Simulation summary

DFT-r2SCAN gives Ba₈IrAgAu₂ in P2/m a closest Ba–Ir contact distance of 3.06 Å, a closest Ba–Au contact distance of 3.25 Å and a closest Ba–Ag contact distance of 3.33 Å. r2SCAN+rVV10 predicts that KTl₂TbBr₆ in R3 has a closest Tb–Br contact distance of 2.79 Å, a closest K–Br contact distance of 3.13 Å and a closest Tl–Br contact distance of 3.26 Å. DFT-r2SCAN gives Hf₄C₂O in C2/m a closest Hf–C contact distance of 2.24 Å and a closest Hf–O contact distance of 2.30 Å. r2SCAN+U predicts that BaVMoO₆ in C2 has a closest V–O contact distance of 1.85 Å, a closest Mo–O contact distance of 1.86 Å and a closest Ba–O contact distance of 2.71 Å. DFT-r2SCAN gives ZrNiSi2 in Immm a closest Ni–Si contact distance of 2.21 Å, a Si–Si nearest-neighbor distance of 2.27 Å, a closest Zr–Si contact distance of 2.70 Å and a closest Zr–Ni contact distance of 2.89 Å. DFT-r2SCAN gives Ba₆Mg₁₅In₈ in Fm3̄m a closest Mg–In contact distance of 3.09 Å, a Mg–Mg nearest-neighbor distance of 3.13 Å and a closest Ba–In contact distance of 3.51 Å. DFT-r2SCAN predicts that RbScF4 in Cmcm has a closest Sc–F contact distance of 1.95 Å and a closest Rb–F contact distance of 2.74 Å. DFT-r2SCAN predicts that Fe₃Co₄Pt in P4/mmm has a closest Fe–Co contact distance of 2.43 Å and a closest Co–Pt contact distance of 2.56 Å. DFT-r2SCAN predicts that Zr₂Ti₂BiAs in I4mm has a closest Ti–As contact distance of 2.71 Å, a closest Zr–As contact distance of 2.80 Å and a closest Ti–Bi contact distance of 2.90 Å. r2SCAN+rVV10 gives Cs₂ReO₃Cl₃ in Pnma a closest Re–O contact distance of 1.72 Å, a closest Re–Cl contact distance of 2.51 Å and a closest Cs–O contact distance of 3.06 Å. DFT-r2SCAN predicts that BaZnIn₃ in I4mm has a closest Zn–In contact distance of 2.69 Å and a closest Ba–In contact distance of 3.63 Å. r2SCAN+rVV10 predicts that FrSb₂ in C2/m has a Sb–Sb nearest-neighbor distance of 2.84 Å and a closest Fr–Sb contact distance of 4.00 Å. DFT-r2SCAN gives K2HAsO4·6H2O in Cc a closest H–O contact distance of 0.98 Å, a closest As–O contact distance of 1.67 Å and a closest K–O contact distance of 2.66 Å. DFT-r2SCAN predicts that RhSbO₄ in Imma has a closest Sb–O contact distance of 1.99 Å and a closest Rh–O contact distance of 2.04 Å. DFT-r2SCAN gives FrZnBP2O8 in P-1 a closest B–O contact distance of 1.46 Å, a closest P–O contact distance of 1.51 Å, a closest Zn–O contact distance of 1.92 Å and a closest Fr–O contact distance of 3.22 Å. r2SCAN+rVV10 predicts that Rb₂TeSe₂ in Imm2 has a closest Te–Se contact distance of 2.81 Å and a closest Rb–Se contact distance of 3.50 Å. DFT-r2SCAN gives Cd₃(SeO₃)₂(SeO₄) in P2₁ a closest Se–O contact distance of 1.64 Å and a closest Cd–O contact distance of 2.16 Å. r2SCAN+U+rVV10 predicts that TlCuMnCl₆ in C2 has a closest Cu–Cl contact distance of 2.26 Å, a closest Mn–Cl contact distance of 2.29 Å and a closest Tl–Cl contact distance of 3.07 Å. r2SCAN+rVV10 gives K₄U₃HfS₈ in R3̄m a closest Hf–S contact distance of 2.62 Å, a closest U–S contact distance of 2.80 Å and a closest K–S contact distance of 3.10 Å. DFT-r2SCAN gives YbBiGeO5 in Pbca a closest Ge–O contact distance of 1.74 Å, a closest Bi–O contact distance of 2.15 Å and a closest Yb–O contact distance of 2.26 Å. DFT-r2SCAN gives Na2InTiS4 in P2/m a closest Ti–S contact distance of 2.54 Å, a closest In–S contact distance of 2.61 Å and a closest Na–S contact distance of 2.82 Å. DFT-r2SCAN gives Ag6InBi in P-6m2 an Ag–Ag nearest-neighbor distance of 2.88 Å, a closest Ag–In contact distance of 2.99 Å and a closest Ag–Bi contact distance of 3.05 Å. DFT-r2SCAN gives Ti₃PdC in I4/mcm a closest Ti–C contact distance of 2.10 Å and a closest Ti–Pd contact distance of 2.64 Å. DFT-r2SCAN predicts that Li₃LuP₂ in P3̄m1 has a closest Li–P contact distance of 2.44 Å, a Li–Li nearest-neighbor distance of 2.53 Å and a closest Lu–P contact distance of 2.84 Å.